formula; method; d_TS(C-H), breaking bond [angstrom]; modulus of the imaginary harmonic frequency of the transition structure on a rigid slab [1/cm]; Q_ads^TS (Bader, net) [e]; ΔE_ZPE‡ for the forward reaction [eV]
the reaction CH2CHCHCH2* → CH2CHCHCH* + H* on Ru(10-11); rev-vdW-DF2; 1.61; 859; -0.61; -0.13